DFT results

crystal & space group & method & result \\
\hline
La2Ir4ZnAs3 & P-4m2 & DFT-r2SCAN & mean Bader charge (La) 1.62 e; mean Bader charge (Ir) -0.82 e; mean Bader charge (Zn) 0.38 e; mean Bader charge (As) -0.12 e \\
Rh$_4$Pd & Immm & DFT-r2SCAN & mean Bader charge (Rh) 0.02 e; mean Bader charge (Pd) -0.07 e \\
Ti$_{12}$PtIn$_3$ & P4/mmm & DFT-r2SCAN & mean Bader charge (Ti) 0.66 e; mean Bader charge (Pt) -2.83 e; mean Bader charge (In) -1.71 e \\
Ba2CaAg & P4mm & DFT-r2SCAN & mean Bader charge (Ba) 0.49 e; mean Bader charge (Ca) 0.73 e; mean Bader charge (Ag) -1.70 e \\
Li$_2$NiNpO$_6$ & P1 & r2SCAN+U & mean Bader charge (Li) 0.90 e; mean Bader charge (Ni) 1.52 e; mean Bader charge (Np) 2.94 e; mean Bader charge (O) -1.04 e \\
Ca$_3$MgIr$_3$ & Cmcm & DFT-r2SCAN & mean Bader charge (Ca) 1.35 e; mean Bader charge (Mg) 1.44 e; mean Bader charge (Ir) -1.83 e \\
BaCaMgBi$_2$ & Cmc2$_1$ & r2SCAN+rVV10 & mean Bader charge (Ba) 1.31 e; mean Bader charge (Ca) 1.37 e; mean Bader charge (Mg) 1.47 e; mean Bader charge (Bi) -2.07 e \\
Sc2TiAl & P4/mmm & DFT-r2SCAN & mean Bader charge (Sc) 1.13 e; mean Bader charge (Ti) -0.26 e; mean Bader charge (Al) -2.00 e \\
C16H24O6 & P-1 & r2SCAN+rVV10 & mean Bader charge (C) 0.33 e; mean Bader charge (H) 0.08 e; mean Bader charge (O) -1.20 e \\
BaTm$_2$Se$_4$ & Pnma & r2SCAN+rVV10 & mean Bader charge (Ba) 1.45 e; mean Bader charge (Tm) 1.92 e; mean Bader charge (Se) -1.32 e \\
Ba2PdIr3O12 & R-3m & DFT-r2SCAN & mean Bader charge (Ba) 1.71 e; mean Bader charge (Pd) 1.48 e; mean Bader charge (Ir) 2.18 e; mean Bader charge (O) -0.95 e \\
V$_4$AuSnC$_2$ & P-6m2 & DFT-r2SCAN & mean Bader charge (V) 1.29 e; mean Bader charge (Au) -0.90 e; mean Bader charge (Sn) -0.61 e; mean Bader charge (C) -1.84 e \\
Ca2PdCu2 & Immm & DFT-r2SCAN & mean Bader charge (Ca) 1.33 e; mean Bader charge (Pd) -1.30 e; mean Bader charge (Cu) -0.68 e \\
Sc$_3$RhIr$_2$ & P4/mmm & DFT-r2SCAN & mean Bader charge (Sc) 1.62 e; mean Bader charge (Rh) -1.47 e; mean Bader charge (Ir) -1.69 e \\
Pb2U3Se8 & C2/m & r2SCAN+rVV10 & mean Bader charge (Pb) 1.05 e; mean Bader charge (U) 1.95 e; mean Bader charge (Se) -1.00 e \\
TiRhIn & P4/mmm & DFT-r2SCAN & mean Bader charge (Ti) 1.28 e; mean Bader charge (Rh) -1.14 e; mean Bader charge (In) -0.15 e \\